Computed values

When Be16GeSi15As32 [I-4] is calculated with r2SCANh, the cell volume per atom is 18.9 Å^3/atom.
When VZrO$_4$ [P2/c, #13] is calculated with DFT-r2SCAN, the density is 5.49 g/cm3, the formation energy with respect to competing phases is 16 meV/atom and the E$_{coh}$ is 6.79 eV/atom.
We ran DFT-r2SCAN on Sn$_3$In$_3$Ca$_2$ [Pmmm, #47] and found that its bulk modulus is 46 GPa.
We ran DFT-r2SCAN on CaZn2In [P63/mmc] and found that its net magnetic moment μ is 0.00 μ_B/atom.
When O$_{i}$ in Ti$_3$SiN [Cmcm, #63] is calculated with revTPSS, the binding energy E$_b$ of one inserted O atom is 2.78 eV, the excess volume of the cell with one added O atom over the pristine cell is 7.0 Å³ and the change in total magnetization of the cell upon insertion of one O atom is 0.00 μ_B.
When the (100) surface of Ti3VO [Pm-3m] is calculated with DFT-r2SCAN, the E$_{surf}$ is 1.76 J m-2.
When Si$_2$Se [Cmcm, #63] is calculated with DFT-PBEsol, the cell volume per atom is 22.7 Å^3/atom.
We ran DFT-r2SCAN on copper magnesium tin sulfide [I$\bar{4}$, #82] and found that its elastic shear modulus is 27 GPa and its Young's modulus is 72 GPa.